Task: estimate the r2SCAN+rVV10 result for the reaction Mo(CO)6 → Mo(CO)5* + CO* at a full inhibitor layer of pivalic acid (bound by tBuCOOH → C5H9O* + O* + ½ H2; 2.6 per nm²) on bare molybdenum(110) (A = 1.54 nm² per cell).
Answer: Bader atomic charge of the C atom taking part in the reaction, at the transition state 0.73 e

Task: estimate the B2GP-PLYP-D3(BJ)//ωB97X-D3(BJ) result for the gas-phase ion-pair formation e⁻ + Ga(OMe)2 → Ga(OMe)⁺ + OCH3⁻ + e⁻ (remark: not checked against measurements).
Answer: 0 K thermochemical threshold energy 9.14 eV

Q: What does r2SCAN give for an O atom (bonded to 4 In at 2.12 to 2.36 Å) in amorphous In-Ga-Zn oxide (In:Ga:Zn = 3:1:2) (defect-free, quenched sample 3) (remark: such values missed their lab check; a learned potential made the glass)?
A: The nuclear quadrupole coupling constant C_Q of ¹⁷O is 3.00 MHz and the ηQ is 0.26.

Q: What does HSE06 on r2SCAN geometries give for an O atom (neighbours Ga at 1.81 Å (which has 4 O), In at 2.01 Å (4 O), Zn at 2.02 Å (4 O); 1.88 Å from the defect) at an O vacancy (charge +2; the missing O was bonded to 2 In, 1 Ga and 1 Zn; nearest metals Ga at 2.1 Å, Zn at 2.4 Å, In at 2.4 Å, In at 2.6 Å and Ga at 3.2 Å) in amorphous phase of In-Ga-Zn-O with 2:1:2 cation stoichiometry (remark: such values missed their lab check; a learned potential made the glass)?
A: The nuclear quadrupole coupling constant C_Q of ¹⁷O is 5.45 MHz and the ηQ is 0.34.